1. CaPb2Br5Cl in Cm, No. 8: r2SCAN50 (remark: doubtful: it includes the strain energy of another functional's geometry) ΔE_mix vs. C2/m CaPb2Br6 and C2/m CaPb2Cl6 -2.192 meV per atom